Calculated properties

PET-OMat-S+D3(BJ) (machine-learned potential) gives CdZnNCl [P3m1, trigonal] a frequency of the lowest Γ-point optical mode (negative values denote imaginary frequencies) of 30.54 cm^-1.
SevenNet-l3i5 (machine-learned potential) predicts that RuCoNiSi6 [P3m1, trigonal] has a frequency of the lowest Γ-point optical mode (negative values denote imaginary frequencies) of 79.91 cm^-1.
SCAN predicts that a sheet of CdI2 has a frequency of the lowest Γ-point optical mode (negative values denote imaginary frequencies) of -46.84 cm^-1.
PET-OMAD-S (machine-learned potential) predicts that ZrMoN2 [R-3m] has a frequency of the lowest Γ-point optical mode (negative values denote imaginary frequencies) of 161.6 cm^-1.
PBEsol predicts that ordered W0.5Mo0.5O3 [Fm-3m, cubic] has a frequency of the lowest Γ-point optical mode (negative values denote imaginary frequencies) of -596.0 cm^-1.
PET-OMat-S (machine-learned potential) gives V2N [P-3m1] (on the lattice of Ta2N) a frequency of the lowest Γ-point optical mode (negative values denote imaginary frequencies) of 171.3 cm^-1.
PET-MAD-S 1.6 (machine-learned potential) gives Mg2Cd4HgSe7 [R3m, rhombohedral] a frequency of the lowest Γ-point optical mode (negative values denote imaginary frequencies) of 17.80 cm^-1.
PBEsol gives Sr2TiSnO6 [Fm-3m, cubic] a frequency of the lowest Γ-point optical mode (negative values denote imaginary frequencies) of -138.1 cm^-1.
PET-OMat-S (machine-learned potential) predicts that FeCoPt3Ni3 [Pmm2, orthorhombic] has a frequency of the lowest Γ-point optical mode (negative values denote imaginary frequencies) of 86.04 cm^-1.
PBE+D3(BJ) gives 1T-HfS2 [P-3m1, trigonal] (+1.5% (0001) biaxial strain) a frequency of the lowest Γ-point optical mode (negative values denote imaginary frequencies) of 148.1 cm^-1, an average high-frequency dielectric constant of 8.632 and a static refractive index n(0) averaged over directions of 2.938. As measured, unstrained HfS2 (CdI2 type, P-3m1) has an electronic permittivity of 5.3 (in the basal plane, 298 K, infrared reflectance). As measured, unstrained HfS2 (P-3m1) has a refractive index of 2.49.
PET-OMat-S (machine-learned potential) predicts that Li5GaN2Te [P4/mmm] has a frequency of the lowest Γ-point optical mode (negative values denote imaginary frequencies) of 62.36 cm^-1.
r2SCAN+D3(BJ) predicts that tetragonal BiOBr [P4/nmm] (+0.75% uniaxial strain along [100]) has a frequency of the lowest Γ-point optical mode (negative values denote imaginary frequencies) of 58.24 cm^-1.
PET-MAD-S 1.6 (machine-learned potential) predicts that ordered AlP0.5As0.5 [R3m, rhombohedral] (under biaxial strain of +2.4% in the (0001) plane, other dimensions fixed) has a frequency of the lowest Γ-point optical mode (negative values denote imaginary frequencies) of 92.96 cm^-1.
PBE+D3(BJ) gives AuBr [P42/ncm] (+2.4% biaxial strain in the (001) plane) a frequency of the lowest Γ-point optical mode (negative values denote imaginary frequencies) of 22.93 cm^-1, an average high-frequency dielectric constant of 5.958 and a static refractive index n(0) averaged over directions of 2.441.
PBEsol predicts that InBGaAl2P5 [R3m] has a frequency of the lowest Γ-point optical mode (negative values denote imaginary frequencies) of 48.21 cm^-1.
PET-OMat-S (machine-learned potential) gives ZrVN2 [Pmmn] a frequency of the lowest Γ-point optical mode (negative values denote imaginary frequencies) of -70.97 cm^-1.
PET-OMat-S (machine-learned potential) gives Lu2Pd2Sn [P4/mbm] a frequency of the lowest Γ-point optical mode (negative values denote imaginary frequencies) of 52.76 cm^-1.
PBEsol gives a two-dimensional (2D) nanosheet of HfSeTe a frequency of the lowest Γ-point optical mode (negative values denote imaginary frequencies) of 91.96 cm^-1.
LDA gives ScBiSe2Te [R3m] a frequency of the lowest Γ-point optical mode (negative values denote imaginary frequencies) of 46.66 cm^-1.
PET-OMat-S (machine-learned potential) gives Mg4As2Se [P4/mmm] a frequency of the lowest Γ-point optical mode (negative values denote imaginary frequencies) of 46.40 cm^-1.
PET-OMat-S (machine-learned potential) predicts that Ni2RuGe [Fm-3m, cubic] has a frequency of the lowest Γ-point optical mode (negative values denote imaginary frequencies) of 140.0 cm^-1.
PBEsol gives ordered PbSe0.5Te0.5 [R-3m, rhombohedral] (under biaxial strain of +2% in the (0001) plane, other dimensions fixed) a frequency of the lowest Γ-point optical mode (negative values denote imaginary frequencies) of 18.30 cm^-1.
MACE-MPA-0 (machine-learned potential) predicts that Co2Cu [I4/mmm, tetragonal] has a frequency of the lowest Γ-point optical mode (negative values denote imaginary frequencies) of 148.9 cm^-1.
PET-MAD-S 1.6 (machine-learned potential) predicts that Sc3InB2N6 [C2, monoclinic] has a frequency of the lowest Γ-point optical mode (negative values denote imaginary frequencies) of -107.7 cm^-1.
MACE-MPA-0 (machine-learned potential) gives TiMo3N4 [P2/m] a frequency of the lowest Γ-point optical mode (negative values denote imaginary frequencies) of 51.03 cm^-1.
Stillinger-Weber (force field) gives ordered Cd0.5Zn0.5S [P3m1, trigonal] a frequency of the lowest Γ-point optical mode (negative values denote imaginary frequencies) of 98.34 cm^-1.
SevenNet-l3i5 (machine-learned potential) gives Zn3Ge3As4F4 [Imm2, orthorhombic] (remark: doubtful: it relaxed to a cell whose proportions differ from the given one's by over 8%) a frequency of the lowest Γ-point optical mode (negative values denote imaginary frequencies) of -63.18 cm^-1.
PET-OMAD-S (machine-learned potential) predicts that ZrTa2TiSi4 [Pmm2, orthorhombic] (remark: doubtful: it relaxed to a cell whose proportions differ from the given one's by over 8%) has a frequency of the lowest Γ-point optical mode (negative values denote imaginary frequencies) of 65.28 cm^-1.
PBE+D3(BJ) gives rock-salt SnP (under uniaxial strain of -4.5% in the [001] direction) a frequency of the lowest Γ-point optical mode (negative values denote imaginary frequencies) of 86.52 cm^-1.
PET-OMat-S (machine-learned potential) predicts that TiWCo3Ni3 [Pmm2, orthorhombic] has a frequency of the lowest Γ-point optical mode (negative values denote imaginary frequencies) of 132.0 cm^-1.
MACE-MPA-0 (machine-learned potential) predicts that Ca2ZrTiO6 [I4/m] has a frequency of the lowest Γ-point optical mode (negative values denote imaginary frequencies) of -147.0 cm^-1.
r2SCAN gives MgS [P63mc, hexagonal] (+2% (0001) biaxial strain) a frequency of the lowest Γ-point optical mode (negative values denote imaginary frequencies) of 38.55 cm^-1, an average high-frequency dielectric constant of 3.759, a static refractive index n(0) averaged over directions of 1.939 and an optical birefringence (extraordinary minus ordinary) of -0.001. In experiments on unstrained MgS (B1, Fm-3m), the refractive index is 2.271 (at 589 nm). In experiments on unstrained MgS (rock-salt, Fm-3m), the electronic permittivity is 5.11.